First-principles data

When AgHg2BS4 [Pmn2_1, no. 31] is calculated with HSE06 + SOC, the 900 K intrinsic carrier concentration is 1.9e+15 per cm³.
We ran r2SCAN+U and HSE06 on Zn2MnTa2O8 [C2/c, no. 15] and found that its static relative permittivity is 17.7.
When YCuO3 [P6_3cm, no. 185] is calculated with r2SCAN (remark: has imaginary modes; may be too low, without LO-TO splitting), the high-frequency edge of the phonon DOS is 750 cm⁻¹.
We ran r2SCAN on CuRhSnS4 [Imma, no. 74] (for T = 300 K) and found that its cubic force at classical thermal amplitudes (% of harmonic) is 15, its percentage contribution of four-phonon processes to the scattering of heat-carrying phonons is 9 and its percentage contribution of tunneling to thermal conductivity is 2.